Calculated properties

orthorhombic HfPtZn (space group Pnma), neutral Zn vacancy (VZn), μ_Zn at the Zn-rich limit; PBEsol; defect formation enthalpy ΔHf 1.54 eV
rhombohedral YBiO3 (space group R3c), Y vacancy (VY); r2SCAN, against HSE06's band edges; donor level below the CBM 3.28 eV; acceptor energy level EA measured from the top of the valence band 1.03 eV
trigonal BiGaTeO6 (space group P312), (2-1-12) facet; r2SCAN+rVV10; E_surf 1.18 J/m2
Li2Mg2Cu (space group R-3m), (0001) surface; r2SCAN; E_surf 0.73 J/m2